Simulation summary

r2SCAN-D4//ωB97X-D3(BJ) gives the gas-phase dissociation PMe2(SMe) → PMe2 + SMe (remark: not checked against measurements) a ΔE_diss(0 K) of 2.70 eV.
LDA predicts that antipolar orthorhombic (Pbca) ZrO2 with Y on 6.25% of the cation sites, Sc on 6.25% of the cation sites and compensating vacancies on 3.12% of the O sites (stress-free, one quasi-random Zr28Y2Sc2O62 cell) (remark: not checked against measurements; a more distorted form of the stress-free polar phase is lower) has a relative energy with respect to the ferroelectric Pca2_1 phase of -5.3 meV per formula unit.
r²SCAN predicts that Sb-substituted Si₃Ge (P-4m2, 6.25% of Ge atoms replaced, dopant density 7.5×10²⁰ cm⁻³) (ordered alloy supercell, periodic charge-neutral doping, pristine r2SCAN lattice constants, SOC not included) (remark: not checked against measurements) has a ratio of free-electron concentration to dopant concentration of 1.
RPBE//rev-vdW-DF2 predicts that the reaction Al(C2H5)2(Cp)* → Al(C2H5)2* + (Cp)* on Al-terminated Al3Ta(110) (remark: this method puts whole depositions too far uphill) has an energy of reaction with all species adsorbed separately of -0.77 eV.
r2SCAN+rVV10 gives a 180° ferroelectric domain wall lying in the (213̄0) plane of wurtzite ZnS (array of kinks spaced 2.5 cells apart on an IDB*, wall moves as the kinks move) a mean bond distance around Zn atoms in the domain interior of 2.326 Å, an average zinc bond length at the domain wall of 2.324 Å and a mean Zn bond length at the transition state for domain-wall motion of 2.319 Å.
r2SCAN+rVV10 predicts that a W atom (bonded to 6 C, and to Si of the surface) of intact adsorbed W(CO)6 on bare C54-phase TiSi₂(001) (at a coverage of 0.64/nm²) (remark: the thin slab distorts; the surface is metastable, as it has a lower form; at best metastable, as a reacted form is lower) has a smallest bond length d(W–C) of 1.99 Å, a longest W–C bond of 2.32 Å, an interatomic distance of the W-Si bond (adsorbate to substrate) of 2.67 Å and a vertical distance above the highest heavy atom of the adsorbate-free surface of 2.5 Å.
LDA + Kubo-Greenwood on PBEsol geometries predicts that amorphous PtSi (melt-quenched, atoms at rest) (remark: the same calculation in r2SCAN missed its lab check on glasses; a learned potential made the glass) has a zero-temperature resistivity of 204 micro-ohm cm.
r²SCAN predicts that a vacancy of Ga next to a vacancy of O in InGaZnO4 in P2/m (with its cations ordered, on the O site with 2 Ga + 2 Zn neighbours at a mean 2.03 Å, net spin 1 μB at charge +2 and 2 μB at charge +1, in a metastable form at charge +1) (remark: one charge is never the lowest (negative U); a lower electronic state was found; one charge would lose its carrier to a band; such values missed their lab check) has a relaxation energy in charge state +2, from the equilibrium geometry of charge state +1 of 1.13 eV, a Huang–Rhys factor in charge state +2, starting from the geometry of charge state +1 of 44, an accepting-mode phonon energy ħΩ for charge state +2, along the +2/+1 configuration coordinate of 22 meV, an accepting-mode phonon energy ħΩ for charge state +1, along the +2/+1 configuration coordinate of 16 meV and an emission bandwidth at 0 K for hole capture by a center of charge +1 of 0.48 eV.